Simulation summary

crystal; symmetry; system; method; specific surface energy [J/m^2]
AgPN2; I-42d; (112) surface; r2SCAN+rVV10; 1.97